Calculated properties

gaseous CrO2H(OiPr), name: hydrido(isopropoxo)dioxochromium / CCSD(T)//ωB97X-D3(BJ) (remark: not checked against measurements; spin-contaminated) / vertical ionization energy 11.48 eV
gaseous Ti(C5Me5)H3, name: trihydrido(pentamethylcyclopentadienyl)titanium / r²SCAN-D4//ωB97X-D3(BJ) (remark: not checked against measurements) / vertical ionization energy 8.20 eV / adiabatic ionization energy (the cation is rearranged) 7.10 eV / vertical electron affinity 0.45 eV / adiabatic electron affinity 0.89 eV / anion vertical detachment energy 1.09 eV
gaseous W(CO)4(PMe3), name: tetracarbonyl(trimethylphosphine)tungsten / PBE0-D3(BJ)//ωB97X-D3(BJ) (remark: not checked against measurements) / vertical ionization energy 7.45 eV / adiabatic ionization energy 7.28 eV / vertical electron affinity 1.41 eV / adiabatic electron affinity 1.64 eV / anion vertical detachment energy 1.91 eV
gaseous Sn(dmae)2, name: bis(2-dimethylaminoethoxo)tin / B2GP-PLYP-D3(BJ)//ωB97X-D3(BJ) (remark: not checked against measurements) / vertical ionization energy 7.23 eV / adiabatic ionization energy 6.81 eV
gaseous GaCl2(iPr-amd), name: dichloro(N,N'-diisopropylacetamidinato)gallium / ωB97M-V//ωB97X-D3(BJ) (remark: not checked against measurements) / vertical ionization energy 8.33 eV / adiabatic ionization energy 7.99 eV / adiabatic electron affinity 0.30 eV / anion vertical detachment energy 2.19 eV
gaseous Ti(NMe2)3(SMe), name: tris(dimethylamido)(methanethiolato)titanium / PBE0-D3(BJ)//ωB97X-D3(BJ) (remark: not checked against measurements) / vertical ionization energy 7.38 eV / adiabatic ionization energy 6.95 eV / adiabatic electron affinity 0.73 eV / anion vertical detachment energy 1.22 eV
gaseous Ti(OMe)3(OSiMe3), name: trimethoxo(trimethylsiloxo)titanium / PBE0-D3(BJ)//ωB97X-D3(BJ) (remark: not checked against measurements) / vertical ionization energy 9.09 eV / adiabatic ionization energy 8.55 eV / adiabatic electron affinity 0.45 eV / anion vertical detachment energy 1.35 eV
gaseous NbCl5(NMe3), name: pentachloro(trimethylamine)niobium / ωB97M-V//ωB97X-D3(BJ) (remark: not checked against measurements) / vertical ionization energy 10.50 eV / adiabatic ionization energy (the cation is in loosely held pieces) 8.28 eV / vertical electron affinity 2.74 eV / adiabatic electron affinity 3.16 eV
gaseous W(CO)5(py), name: pentacarbonyl(pyridine)tungsten / B2GP-PLYP-D3(BJ)//ωB97X-D3(BJ) (remark: not checked against measurements) / vertical ionization energy 7.47 eV / adiabatic ionization energy 7.35 eV / vertical electron affinity 0.45 eV / adiabatic electron affinity 0.77 eV / anion vertical detachment energy 0.81 eV
gaseous InMe(OtBu), name: (tert-butoxo)(methyl)indium / CCSD(T)//ωB97X-D3(BJ) (remark: not checked against measurements) / vertical ionization energy 7.21 eV / adiabatic ionization energy 6.33 eV / vertical electron affinity 1.41 eV / adiabatic electron affinity 1.82 eV / anion vertical detachment energy 2.02 eV
gaseous Si(OMe)3(dmae), name: (2-dimethylaminoethoxy)trimethoxysilane / PBE0-D3(BJ)//ωB97X-D3(BJ) (remark: not checked against measurements) / vertical ionization energy 7.93 eV / adiabatic ionization energy 7.08 eV
gaseous Mo(CO)5(py), name: pentacarbonyl(pyridine)molybdenum / PBE0-D3(BJ)//ωB97X-D3(BJ) (remark: not checked against measurements) / vertical ionization energy 7.49 eV / adiabatic ionization energy 7.26 eV / vertical electron affinity 0.58 eV / adiabatic electron affinity 0.83 eV / anion vertical detachment energy 0.93 eV
gaseous AlCl2(OCH2CF3), name: dichloro(2,2,2-trifluoroethoxo)aluminium / CCSD(T)//ωB97X-D3(BJ) (remark: not checked against measurements) / vertical ionization energy 11.46 eV / adiabatic ionization energy 10.70 eV / adiabatic electron affinity 1.19 eV / anion vertical detachment energy 2.89 eV
gaseous Sc(allyl)3, name: tris(allyl)scandium / B2GP-PLYP-D3(BJ)//ωB97X-D3(BJ) (remark: not checked against measurements) / vertical ionization energy 7.52 eV / adiabatic ionization energy 7.16 eV / adiabatic electron affinity 0.39 eV / anion vertical detachment energy 0.54 eV
gaseous NbCl5(NCMe), name: (acetonitrile)pentachloroniobium / ωB97M-V//ωB97X-D3(BJ) (remark: not checked against measurements) / vertical ionization energy 10.30 eV / adiabatic ionization energy 9.33 eV / vertical electron affinity 2.48 eV / anion vertical detachment energy (the anion is in loosely held pieces) 4.01 eV
gaseous Y(NEtMe)2(OH), name: bis(ethylmethylamido)(hydroxo)yttrium / r²SCAN-D4//ωB97X-D3(BJ) (remark: not checked against measurements) / vertical ionization energy 6.69 eV / adiabatic ionization energy (the cation is rearranged) 6.41 eV / vertical electron affinity 0.29 eV / adiabatic electron affinity 0.49 eV / anion vertical detachment energy 0.74 eV
gaseous Y(OAc)3, name: tris(acetato)yttrium / PBE0-D3(BJ)//ωB97X-D3(BJ) (remark: not checked against measurements) / vertical ionization energy 9.96 eV / adiabatic ionization energy 9.61 eV
gaseous BMe3(SMe2), name: (dimethyl sulfide)trimethylboron / B2GP-PLYP-D3(BJ)//ωB97X-D3(BJ) (remark: not checked against measurements) / vertical ionization energy 9.43 eV / adiabatic ionization energy 8.37 eV
gaseous Rh(CO)(PMe3), name: carbonyl(trimethylphosphine)rhodium / CCSD(T)//ωB97X-D3(BJ) (remark: not checked against measurements) / vertical ionization energy 6.87 eV / adiabatic ionization energy 6.13 eV / vertical electron affinity 0.90 eV / adiabatic electron affinity 1.26 eV / anion vertical detachment energy 1.86 eV
gaseous La(NH2)(NMe2)2, name: amidobis(dimethylamido)lanthanum / CCSD(T)//ωB97X-D3(BJ) (remark: not checked against measurements) / vertical ionization energy 7.30 eV / adiabatic ionization energy 6.72 eV / vertical electron affinity 0.21 eV / adiabatic electron affinity 0.36 eV / anion vertical detachment energy 0.50 eV
gaseous TiH(iPr)3, name: hydridotriisopropyltitanium / ωB97M-V//ωB97X-D3(BJ) (remark: not checked against measurements) / vertical ionization energy 8.31 eV / adiabatic ionization energy (the cation is rearranged) 5.57 eV / vertical electron affinity 0.42 eV / adiabatic electron affinity 0.99 eV / anion vertical detachment energy 1.27 eV
gaseous Sc(NMe2)3, name: tris(dimethylamido)scandium / ωB97M-V//ωB97X-D3(BJ) (remark: not checked against measurements) / vertical ionization energy 7.58 eV / adiabatic ionization energy 7.04 eV / adiabatic electron affinity 0.18 eV / anion vertical detachment energy 0.41 eV
gaseous Ru(allyl)I(CO), name: (allyl)(carbonyl)iodoruthenium / CCSD(T)//ωB97X-D3(BJ) (remark: not checked against measurements) / vertical ionization energy 8.42 eV / adiabatic ionization energy 8.09 eV / adiabatic electron affinity 1.84 eV
gaseous S(OH)(OtBu), name: (tert-butoxo)(hydroxo)sulfur / CCSD(T)//ωB97X-D3(BJ) (remark: not checked against measurements) / vertical ionization energy 8.66 eV / adiabatic ionization energy 8.05 eV / adiabatic electron affinity (the anion is rearranged) 1.29 eV / anion vertical detachment energy (the anion is rearranged) 2.13 eV